Task: estimate the HSE06, on the structure from r2SCANh, of the electrons alone, at long wavelengths result for monoclinic Dy(OH)2Br (space group P21/m).
Answer: index of refraction calculated with HSE06 1.868 and optical birefringence from the HSE06 hybrid functional 0.083

Task: estimate the HSE06, on the structure from r2SCANh, of the electrons alone, at long wavelengths result for monoclinic Ti3SnO8 (space group P2).
Answer: index of refraction calculated with HSE06 2.300 and optical birefringence from the HSE06 hybrid functional 0.136

Q: What does HSE06, on the structure from r2SCAN, of the electrons alone, at long wavelengths give for SrSn3S4 (space group Pm)?
A: The index of refraction calculated with HSE06 is 3.159 and the optical birefringence from the HSE06 hybrid functional is 0.286.

Task: estimate the HSE06, on the structure from r2SCAN, of the electrons alone, at long wavelengths result for Al2CTe (space group I-42d).
Answer: index of refraction calculated with HSE06 2.858 and optical birefringence from the HSE06 hybrid functional 0.129

Q: What does HSE06, on the structure from HSEsol, of the electrons alone, at long wavelengths give for tetragonal Sr2OTe (space group P4/nmm)?
A: The index of refraction calculated with HSE06 is 2.166 and the optical birefringence from the HSE06 hybrid functional is 0.085.

Q: What does HSE06, on the structure from r2SCAN+rVV10, of the electrons alone, at long wavelengths give for monoclinic CuMnInSe3 (space group Cm)?
A: The index of refraction calculated with HSE06 is 2.644 and the optical birefringence from the HSE06 hybrid functional is 0.050.

Q: What does HSE06, on the structure from r2SCANh, of the electrons alone, at long wavelengths give for WMo2O6 (space group P42/mnm)?
A: The index of refraction calculated with HSE06 is 2.950 and the optical birefringence from the HSE06 hybrid functional is 0.087.